First-principles data

Boltzmann equation in the hybrid HSE06, with Sc's mass set to 91.2 gives Sc4Zr3O12 (space group P-1) (temperature: 300, mass of: Sc, mass: 91.2) a mean lattice thermal conductivity at 300 K by the Boltzmann equation in HSE06, with one element's mass changed of 3.25 W/(m K), a lattice thermal conductivity in its best direction at 300 K by the Boltzmann equation in HSE06, with one element's mass changed of 3.87 W/(m K), a lattice thermal conductivity in its worst direction at 300 K by the Boltzmann equation in HSE06, with one element's mass changed of 2.84 W/(m K), a ratio of the best direction's lattice thermal conductivity to the worst's at 300 K by the Boltzmann equation in HSE06, with one element's mass changed of 1.37, a mean lattice thermal conductivity with one isotope of each element at 300 K by the Boltzmann equation in HSE06, with one element's mass changed of 3.25 W/(m K) and a mean width of the phonons, as a share of their frequency, at 300 K by the Boltzmann equation in HSE06, with one element's mass changed of 3.68 %. PBEsol gives the (100) face of Zr₃SnO₈ (space group P4̄3m, cubic) a surface energy of 1.50 J/m². r²SCAN+U gives V4O7 (space group P-1) a largest atomic moment of 1.43 μB, a magnetisation of 0.63 T and a lead of parallel spins over the best other order of 7 meV per magnetic atom. r2SCAN predicts that Sr₂N (space group R3̄m, rhombohedral) has a density of 3.52 g/cm³, an energy above competing phases of -95 meV/atom, a cohesive energy of 3.48 eV/atom and a states at Fermi level of 0.29 per eV per atom. In the lab, it shows a density of 3.547 g/cm³ (X-ray). r2SCAN gives Ba₄ZrNb₉O₁₈ (space group I4/mmm, tetragonal) a shear modulus of 115 GPa and a Young's modulus of 286 GPa. r2SCAN predicts that the (10-17) surface of NbMo4 (space group R-3m) has a surface energy of 3.25 J/m². Boltzmann equation in r²SCAN+rVV10 gives MgBeSn₂Sb₄ (space group I4̄, tetragonal) a share of the lattice thermal conductivity that is tunnelling between modes at 300 K by the Boltzmann equation in r2SCAN of 0.35 %, a ratio of the best direction's lattice thermal conductivity to the worst's at 300 K by the Boltzmann equation in r2SCAN of 1.12, a lattice thermal conductivity in its worst direction at 300 K by the Boltzmann equation in r2SCAN of 10.06 W/(m K), a mean width of the phonons, as a share of their frequency, at 300 K by the Boltzmann equation in r2SCAN of 0.83 % and a mean lattice thermal conductivity in r2SCAN with dispersion forces at 300 K of 10.9 W/(m K). r²SCAN+rVV10 predicts that Sc2Te (space group Pnma) has a width of the hyperbolic range of photon energy of 0.00 eV, a chroma C* of 8, a lightness L* of 69, a redness a* of 2, a yellowness b* of 8 and a least plasma energy over polarisations of 1.09 eV.